First-principles data

[DFT-PBEsol] TaNbMo2S8, sheet (remark: doubtful: it includes the strain energy of another functional's geometry): energy of mixing from NbMoS4 and TaMoS4 as such sheets = -0.360 meV/atom